{"formula": "α-Al2O3", "sg": "R-3c", "case": "C on O's site next to interstitial H, net spin 1 μB at charge 0 and 0 μB at charge -1", "xc": "r²SCAN", "remark": "such values missed their lab check", "emission width at 0 K (electron capture at charge 0) [eV]": 0.79, "emission width at 0 K (hole capture at charge -1) [eV]": 0.70}
{"formula": "anatase TiO₂(001) ALD starting surface with 4.7 terminal hydroxyls (OH) per nm²", "case": "reaction O-H* + AlCl3 → O-AlCl2* + HCl (first ligand exchange), 1.28 nm² cell", "xc": "transition-state theory on RPBE//r2SCAN+rVV10", "remark": "r2SCAN+rVV10 missed its lab check on barriers; this method's largest rise lies between other states", "log10 of the rate constant of crossing the barrier in s⁻¹ (from the adsorbed state, 100 °C)": -0.7, "log10 of the rate constant of crossing the barrier in s⁻¹ (from the adsorbed state, 200 °C)": 2.0, "log10 of the rate constant of crossing the barrier in s⁻¹ (from the adsorbed state, 300 °C)": 3.9, "log10 of the rate constant of crossing the barrier in s⁻¹ (from the adsorbed state, 400 °C)": 5.1}
{"formula": "gas-phase ion-pair formation e⁻ + AsCl2(hmds) → AsCl(hmds)⁺ + Cl⁻ + e⁻", "case": "hmds: bis(trimethylsilyl)amido", "xc": "B2GP-PLYP-D3(BJ)//ωB97X-D3(BJ)", "remark": "not checked against measurements", "thermochemical threshold energy at 0 K [eV]": 6.33}
{"formula": "near-interfacial O atom occupying one C site in a stack of SiO₂ on the polar planes of 4H-SiC", "case": "0.1 Å into the amorphous SiO2 from interface 2, the C face, (000-1), of 4H-SiC against SiO2, at a site bonded to 4 Si", "xc": "r²SCAN", "remark": "one site in one model; the same calculation in HSE06 missed its lab check", "transition level above valence band of 4H-SiC (+2/+1) [eV]": 1.29, "transition level above valence band of 4H-SiC (+1/0) [eV]": 1.49}
{"formula": "bare Mo(110)", "case": "band of the Si-C stretch of CH3 bonded to Si (one mode per cell) at the reacting site before the step Cl* + SiMe3* → SiMe3Cl (earlier: SiMe3Cl dissociates at its bond to Cl), 1.1 nm² cell", "xc": "rev-vdW-DF2", "remark": "such values missed their lab check in r2SCAN+rVV10", "harmonic wavenumber [cm-1]": 643}
{"formula": "single layer of SnS-type GeSe", "case": "at +4% biaxial strain, in a form that is relaxed from a start with the two planes slid opposite ways, and the metals close together between the chalcogens, on the polar form's lattice", "xc": "PBEsol", "remark": "not checked against measurements; the gap closes, so it's sensitive to the k-mesh", "energy relative to the polar form [meV per 4-atom cell]": 114.41}
{"formula": "magnesium oxide (MgO)", "case": "Mg-site Zr, charge +1, 1 unpaired electron, no free-carrier scattering", "xc": "HSE06 (partly with r2SCAN force constants) + T-matrix and Boltzmann transport", "remark": "the same calculation in r2SCAN missed its lab check on dopants that give free carriers; the defect's scattering is probably a little low; leaves out scattering by the defect's spin or reorientation", "lattice thermal conductivity at 300 K (1e17 defects/cm³) [W/(m K)]": 54.8, "lattice thermal conductivity at 300 K (1e18 defects/cm³) [W/(m K)]": 54.6, "lattice thermal conductivity at 300 K (1e19 defects/cm³) [W/(m K)]": 52.1, "lattice thermal conductivity at 300 K (1e20 defects/cm³) [W/(m K)]": 39.9, "lattice thermal conductivity at 300 K (1e21 defects/cm³) [W/(m K)]": 18.7}
{"formula": "reaction Ir(acac)(CO)2* → Ir(CO)2* + acac* on Ir(211) precovered with 1.6 acac per nm²", "case": "1.82 nm² cell, acac: acetylacetonate", "xc": "harmonic transition-state theory on optB88-vdW//rev-vdW-DF2", "remark": "the same calculation in rev-vdW-DF2 missed its lab check on clean surfaces' barriers; the layer rearranges into a higher form than its reference, and a lower one may exist; the layer has a lower arrangement that the search missed; the barrier may be too high, as the path starts above the reactants' lowest state; the search may have missed a lower arrangement of the layer; may be too fast, as any rise to the separated fragments isn't counted", "log10 of the forward rate constant in s⁻¹ (200 °C)": 8.0, "log10 of the forward rate constant in s⁻¹ (300 °C)": 8.7, "log10 of the forward rate constant in s⁻¹ (400 °C)": 9.3}